Computed values

Mg3CdZn4Te8 in P3m1 by PBEsol => θD from the mean sound velocity 193.1 K
tetragonal AlHf4N4 in I4/m, #87, with the lattice vectors of ScHf4N4 by r2SCAN => calculated band gap 0.0 eV